Calculated properties

otherwise H-covered Si(110), reaction Si3H8(g) → Si2H5* + SiH3* (dissociative adsorption) at two top atoms that face each other across a trough (bare Si and bare Si), 1.25 nm² cell
functional: r2SCAN+rVV10
Si-Si distance at the transition state (a bond that the reaction forms, shorter of two): 2.65 Å
Si-Si distance at the transition state (a bond that the reaction forms, longer of two): 3.13 Å
TS bond length of the Si–Si bond that is cleaved: 2.40 Å
lower bound on the magnitude of the imaginary frequency at the transition state: 107 cm⁻¹